With BEEF-vdW, we obtain for tetragonal TaGe2 (I4/mmm) a formation energy of -0.1 eV/atom.

Calculations on Ga2Sb4N3As3 (Pmm2) with HSE06 hybrid DFT yield a formation energy of 0.5 eV/atom.

Calculations on monoclinic Hf2TaWS4Se4 (C2/m) with DFT-LDA (remark: doubtful: it includes the strain energy of another functional's geometry) yield a formation energy of -1.1 eV/atom.

With rVV10, we obtain for trigonal K2ThBr6 (P-31m) a formation energy of -2.0 eV/atom.